Calculations on monoclinic ordered TiCoSi0.5Ge0.5 [Pm, monoclinic] (Pm order with 58% unlike pairs) with BEEF-vdW (remark: doubtful: it includes the strain energy of another functional's geometry) yield an E_rel (reference: Pmc21 ordering, 25% unlike pairs) of 0.230 meV atom⁻¹.